Computed values

When IrPt (space group P-3m1) (2 + 2 superlattice) is calculated with GGA-PBEsol, the density of states within about 0.4 eV of the Fermi level is 1.360 states/eV per atom.

We ran r²SCAN on Ta2Mo2CN (space group P2/m) and found that its density of states within about 0.4 eV of the Fermi level is 0.471 states/eV per atom.